- InGaZnO4 in the amorphous phase, Zn atom (neighbours O at 1.96, 2.00, 2.01 and 2.07 Å; nearest metal In at 2.95 Å; 2.26 Å from the defect) at an O vacancy holding one H (charge 0; as H on metal; the missing O was bonded to 2 In, 1 Ga and 1 Zn; nearest metals Ga at 2.1 Å, In at 2.2 Å, Zn at 2.3 Å, In at 2.3 Å and Zn at 3.3 Å): LAK on r²SCAN geometries (remark: a learned potential made the glass; the structure isn't a minimum in HSE06; it may ionize in a larger cell; this form is never the stable one in HSE06) integrated s spin density within the atom's PAW sphere 0.004 electrons, l = 1 projected spin population in the atom's PAW augmentation sphere 0.006 electrons, d-orbital spin population in the atom's PAW sphere 0.012 electrons